Calculated properties

PbSi2Sn3 (space group Imm2), +3.6% (100) biaxial strain by DFT (PBEsol) → frequency of the lowest Γ-point optical mode (negative values denote imaginary frequencies) 32.21 1/cm
C2LaRu (space group Cmcm) by optB88-vdW → electronic density of states near the Fermi level (within about 0.2 eV) 0.563 states/eV per atom